r2SCAN meta-GGA gives Ga3LuO6 (space group I41/acd) a magnetic moment of 0.00 Bohr magnetons per atom.
r2SCAN meta-GGA gives AlGe3N5 (space group Pna21) a magnetic moment of 0.00 Bohr magnetons per atom.
r2SCAN meta-GGA predicts that Ca10P6O24S (space group P-3) has a magnetic moment of 0.00 Bohr magnetons per atom.
r2SCAN meta-GGA predicts that AlGaBN3 (space group R3m) has a magnetic moment of 0.00 Bohr magnetons per atom.
r2SCAN meta-GGA predicts that GaNbWO6 (space group Cmmm) has a magnetic moment of 0.00 Bohr magnetons per atom.
r2SCAN meta-GGA gives Al4Ni2BaLiO11 (space group R-3m) (remark: the magnetic order is undecided) a magnetic moment of 0.05 Bohr magnetons per atom.
r2SCAN+rVV10 predicts that Ag4P3 (space group P1) has a magnetic moment of 0.00 Bohr magnetons per atom.
r2SCAN meta-GGA gives Ga2IrO5 (space group P2/m) (remark: the magnetic order is undecided) a magnetic moment of 0.03 Bohr magnetons per atom.